First-principles data

PBEsol gives the (110) F2NaRb surface (P4/mmm, no. 123) (13.2 Å film) a valence band maximum below the vacuum level of 5.6 eV.
HSE06 gives a 2D sheet of Al4SSeTe2 (remark: doubtful) a valence band maximum below the vacuum level of 5.4 eV.